DFT results

Task: estimate the r²SCAN result for Sr2CuSb (space group Fm-3m) (in the Sr2AuSb lattice) (remark: doubtful).
Answer: bulk modulus B 23 GPa